With r²SCAN, we obtain for HfPd3Pt4 (space group Immm) a bare intraband plasma frequency ħω_p of 4.48 eV, a minimum unscreened ħω_p over polarizations of 3.15 eV, a lowest-energy plasmon of 22.14 eV, a plasmonic quality factor −ε$_1$/ε$_2$ at 633 nm of 0.26, a fraction of incident sunlight absorbed by an opaque specimen of 34 % and a light transmittance τ$_v$ of a 10 nm layer of 18 %.
With r²SCAN, we obtain for Ca$_4$RhCu$_3$ (space group Pmm2) a bare intraband plasma frequency ħω_p of 3.63 eV, a minimum unscreened ħω_p over polarizations of 2.60 eV, a lowest-energy plasmon of 6.49 eV, a plasmonic quality factor −ε$_1$/ε$_2$ at 633 nm of 0.37, a fraction of incident sunlight absorbed by an opaque specimen of 40 % and a light transmittance τ$_v$ of a 10 nm layer of 37 %.
With r²SCAN, we obtain for TiNiRhAu (space group Pmmm) a bare intraband plasma frequency ħω_p of 2.51 eV, a minimum unscreened ħω_p over polarizations of 2.25 eV, a lowest-energy plasmon of 12.24 eV, a fraction of incident sunlight absorbed by an opaque specimen of 36 %, a light transmittance τ$_v$ of a 10 nm layer of 7 % and a bandwidth of hyperbolic dispersion of 0.00 eV.
Calculations on BaPtZn$_2$Ge (space group I4mm) with r²SCAN yield a bare intraband plasma frequency ħω_p of 4.36 eV, a minimum unscreened ħω_p over polarizations of 4.03 eV, a lowest-energy plasmon of 11.70 eV, a fraction of incident sunlight absorbed by an opaque specimen of 42 %, a light transmittance τ$_v$ of a 10 nm layer of 20 % and a bandwidth of hyperbolic dispersion of 0.00 eV.